Computed values

Calculations on HfO$_2$ in the centrosymmetric orthorhombic Pbcn structure with aluminum and germanium substituting for 12.5% and 6.25% of the cations, respectively, and charge-balancing vacancies at 3.12% of the oxygen positions (fully relaxed Hf$_{26}$Al$_4$Ge$_2$O$_{62}$ supercell, one special quasi-random structure) with r2SCAN (remark: not checked against measurements) yield a pseudocubic lattice parameter, shortest axis of 4.844 Å, a second-longest pseudocubic lattice parameter of 5.146 Å and a largest pseudocubic lattice parameter of 5.645 Å.
With transition-state theory on optB88-vdW//r2SCAN+rVV10, we obtain for the reaction Si-H* + HfI4 → Si-HfI3* + HI on Si(100)-(2×1), with one H on each dimer atom (1.18 nm² cell, gas at 10 Pa) (remark: r2SCAN+rVV10 missed its lab check on sticking probabilities; with estimated vibrations) a log10 of the net rate per site in s⁻¹ at 150 °C, for this reaction in the absence of competing ones of -14.8, a log10 of the net rate per site in s⁻¹ at 250 °C, for this reaction in the absence of competing ones of -12.3, a log10 of the net rate per site in s⁻¹ at 350 °C, for this reaction in the absence of competing ones of -10.6 and a log10 of the net rate per site in s⁻¹ at 450 °C, for this reaction in the absence of competing ones of -9.3.
Calculations on an O atom (neighbours In at 2.06 Å (which has 5 O), In at 2.10 Å (5 O), In at 2.13 Å (5 O); 2.61 Å from the defect) at an O vacancy (charge 0; the missing O was bonded to 2 In and 2 Ga; nearest metals Ga at 1.5 Å, Ga at 1.7 Å, In at 2.3 Å, In at 2.4 Å and Ga at 3.4 Å) in amorphous In-Ga-Zn oxide (In:Ga:Zn = 4:1:1) (1 eV broadening, energy scale calibrated to ZnO's measured peak) with r2SCAN with half a core hole (remark: such values missed their lab check; a learned potential made the glass; the structure isn't a minimum in HSE06) yield an O K-edge absorption onset at a cross section of 0.25 Mb of 530.89 eV, a centroid energy of the O K-edge absorption spectrum between 528 and 548 eV of 538.21 eV, an O K-edge XAS peak position (1st of 2 peaks) of 533.5 eV and an O K-edge absorption peak energy (2nd of 2 peaks) of 538.0 eV.
With r2SCAN, we obtain for H interstitial in amorphous In-Ga-O (In:Ga = 1:1) (-1 charge, hydroxyl H on an O linked to In at 2.13, 2.26, 2.56 Å, next O at 1.97 Å from H) (remark: a learned potential made the glass; this method's wavenumbers just missed their lab check) a harmonic O–H bond-stretching wavenumber of 3485 cm⁻¹, an O-H bond length of 0.979 Å and a net Bader charge of H of 0.61 e.
With rev-vdW-DF2, we obtain for As on Se's site in free-standing monolayer 1T-ZrSe2 (remark: such values missed their lab check) a transition level (1-/1+) above E$_v$ of -0.11 eV, a transition level (1-/1+) below E$_c$ of 0.56 eV and a Fermi-level position of the +1/-1 charge-state transition, with the vacuum level as zero of -5.87 eV.
With ωB97M-V//ωB97X-D3(BJ), we obtain for dissociative electron ionisation of an isolated RuCl2(CO) molecule into RuCl2⁺, neutral CO and 2 outgoing electrons (remark: not checked against measurements) a thermodynamic threshold energy at 0 K of 10.91 eV.
Calculations on the gas-phase dissociative electron attachment e⁻ + Rh(thd)(CO) → Rh(CO) + thd⁻ (thd: 2,2,6,6-tetramethyl-3,5-heptanedionato) with PBE0-D3(BJ)//ωB97X-D3(BJ) (remark: not checked against measurements) yield a thermodynamic threshold energy at 0 K of 0.74 eV.
Calculations on the gas-phase dissociation WO(OMe)⁺ → WO + OCH3⁺ (rearranged) with ωB97M-V//ωB97X-D3(BJ) (remark: not checked against measurements; a ground state's spin is unsure) yield a dissociation energy at 0 K of 3.71 eV.
With r2SCAN+rVV10, we obtain for (0001)-oriented wurtzite AlN between shorted (111)-oriented tungsten electrodes (8 cation planes thick, bcc W strained to fit the film, abrupt single-domain model, planes counted from the interface that the polarization points away from) (remark: not checked against measurements) a Fermi-level density of states of cation layer 1 of 0.0058 per eV per cation, a Fermi-level density of states of cation layer 2 of 0.00060 per eV per cation, a Fermi-level density of states of cation layer 3 of 7.1e-05 per eV per cation, a Fermi-level density of states of cation layer 4 of 1.6e-05 per eV per cation, a Fermi-level density of states of cation layer 5 of 8.4e-05 per eV per cation and a Fermi-level density of states of cation layer 6 of 0.00065 per eV per cation.
With HSE06, we obtain for a F–N defect pair (F$_\text{O}$–N$_\text{O}$) in monoclinic InGaZnO$_4$ (space group P2/m, no. 10) (Ga and Zn ordered in rows, charge +1, spin 1/2, on the O site with 2 Ga and 2 Zn at a mean 2.03 Å and the O site with 3 In and 1 Zn at a mean 2.12 Å, about Cs symmetry, nucleus: In with 5 O at 2.10 to 2.20 Å and 1 F at 2.30 Å, 3.3 Å from the atom with the most spin) (remark: the isotropic part lacks core polarization) an indium-115 isotropic HFC constant of -26.9 MHz and an axial hyperfine parameter b for indium-115 (with A∥ = a + 2b) of 0.37 MHz.
Calculations on the Σ3 (55-1)/(117)[1-10] asymmetric tilt grain boundary in rock-salt TiN with r2SCAN (remark: not checked against measurements) yield an energy per unit area to cleave the defect-free crystal along the boundary planes of 5.04 J m-2.
Calculations on an In atom (bonded to 5 O at 2.07 to 2.20 Å) in amorphous In-Zn-O with In:Zn = 1:3 (undefected host, quenched structure no. 1) with HSE06 on r2SCAN geometries (remark: such values missed their lab check, which had only other elements; a learned potential made the glass) yield a ¹¹⁵In C_Q of 187 MHz.
Calculations on a B–H defect pair (B$_\text{Si}$–H$_\text{i}$) in α-quartz SiO$_2$ (charge -1, spin 1/2, about C1 symmetry, nucleus: O with 1 B at 1.47 Å and 1 Si at 1.58 Å, 2.35 Å from the atom with the most spin) with PBEsol on HSE06 geometries (remark: this charge is never the stable one) yield a ¹⁷O Fermi contact term of -4.65 MHz, a ¹⁷O anisotropic HFCC A$_{aniso}$ (A∥ = A$_{iso}$ + 2A_aniso) of -6.80 MHz, a ¹⁷O quadrupole coupling constant of -5.94 MHz and a spin density integrated over the atom's Voronoi cell of 0.037 electrons.
Calculations on L12 MgAg$_3$ with r2SCAN + spin-orbit coupling (remark: not checked against measurements) yield a product of bulk resistivity and electron mean free path, ρ₀λ, for constant mean free path of 8.64 ×10⁻¹⁶ Ω m².
Calculations on one adsorbed Rh atom at a B-type step (triangular, {111}-like step face) on Rh(111) with RPBE (remark: the same calculation in r2SCAN+rVV10 missed its lab check on barriers) yield an activation energy for adatom hopping on the upper terrace of 0.174 eV, a diffusion barrier for hopping along the lower step edge of 0.548 eV, an E$_{hop}$ for descent over the step (from the upper edge) of 0.479 eV, an excess energy of the hop-down transition state over the terrace-hop transition state of 0.323 eV, an interlayer diffusion barrier by the exchange (push-out) mechanism, from the upper step edge of 0.304 eV and an Ehrlich–Schwoebel barrier for exchange (step-descent saddle energy minus terrace saddle energy) of 0.148 eV.
Calculations on the 180° DW on (31$\bar{4}$0) in wurtzite-type AlP (at +3% biaxial strain transverse to the polar axis, IDB* domain wall, kink-to-kink distance 3½ cells, step carried by the kinks already present) with HSE06 on r2SCAN+rVV10 geometries (remark: not checked against measurements; small changes of the gap are unreliable) yield a theoretical energy band gap (of a single domain, on the supercell's k-mesh) of 2.40 eV, a theoretical energy band gap (with the walls, on the supercell's k-mesh) of 2.33 eV, a VBM energy measured from the VBM of a single domain of 0.07 eV and a conduction-band edge shift relative to a single domain of -0.01 eV.
Calculations on a Mg atom occupying a Hf lattice site (Mg$_\text{Hf}$) in monoclinic ordered Hf$_{0.5}$Zr$_{0.5}$O$_2$ (space group Pc, no. 7) (N↑ − N↓ equivalent to 0 μB at q = 0 and 1 μB at q = -1) with DD-r2SCAN (remark: the same atoms are lower as another defect; one charge is never the lowest (negative U); from an extrapolated curve; such values missed their lab check) yield a reorganisation energy λ for q = 0, starting at the q = -1 equilibrium geometry of 2.99 eV and a reorganisation energy λ for q = -1, starting at the q = 0 equilibrium geometry of 4.55 eV.
Calculations on the reaction CCHC(C)CHCCHC* → CCHC(C)CHC* + CHC* on Ru(10-11) with r2SCAN+rVV10//rev-vdW-DF2 (remark: the same calculation in rev-vdW-DF2 missed its lab check) yield an energy barrier for the surface reaction from the adsorbed initial state of 0.93 eV.
With transition-state theory on ωB97M(2)//PBE0-D3(BJ), we obtain for the gas-phase reaction TiCp2Cl2 + SiH4 → TiCp2HCl + SiH3Cl (remark: not checked against measurements) a lg(k′/s⁻¹) at 200 °C and 100 Pa coreactant partial pressure, pseudo-first-order of -10.9, a lg(k′/s⁻¹) at 300 °C and 100 Pa coreactant partial pressure, pseudo-first-order of -8.5 and a lg(k′/s⁻¹) at 400 °C and 100 Pa coreactant partial pressure, pseudo-first-order of -6.8.
With RPBE//r2SCAN+rVV10, we obtain for the reaction H* + H* → H2(g) (recombinative desorption) at two neighbouring top atoms (N-H and N-H) on hydrogen-covered AlN(000$\bar{1}$) (θ_H = 0.75 ML, cell area 1.00 nm²) (remark: not checked against measurements; the path was followed in a higher electronic state) a reaction energy, final state = products on the surface before desorption of 4.55 eV and a ΔE$_{des}$ of the gaseous product of -0.04 eV.
With rev-vdW-DF2, we obtain for the reaction NiI2* → NiI* + I* on Ni/Si-terminated NiSi(111) a stretched Ni-I bond length in the TS geometry (bond breaking) of 2.79 Å, a magnitude of the imaginary frequency at the transition state in the rigid-slab approximation of 25 cm⁻¹, a net adsorbate charge at the transition state from Bader analysis of -0.86 e and a ZPE correction to E$_a$,fwd of -0.01 eV.
With HSE06, we obtain for an O vacancy plus added SH near the interface between amorphous HfO$_2$ and the amorphous In$_2$O$_3$ beneath it (0.6 Å into the a-In$_2$O$_3$ from interface 1) (remark: one site in one model; the passivant doesn't stay bonded at the defect; not checked against measurements) a BE relative to a free SH radical (positive = bound), charge state +1 initial and final of 3.01 eV.
With RPBE//r2SCAN+rVV10, we obtain for a neutral Al atom on Ga's site in adsorbate-free GaN(11$\bar{2}$0) (periodic surface cell, 1.14 nm²) (remark: r2SCAN+rVV10 missed its lab check) a segregation energy from the fifth atomic layer to the top atomic layer (negative if favourable) of 0.39 eV, a segregation energy from the fifth atomic layer to the second atomic layer (negative if favourable) of -0.01 eV, a third-atomic-layer segregation energy referenced to the fifth atomic layer (negative if exothermic) of 0.02 eV and a segregation energy from the fifth atomic layer to the fourth atomic layer (negative if favourable) of -0.01 eV.
Calculations on the gas-phase dissociation GeF2Br2 → GeF2Br + Br with ωB97M-V//ωB97X-D3(BJ) (remark: not checked against measurements) yield an energy required to break the bond at T = 0 K of 3.17 eV.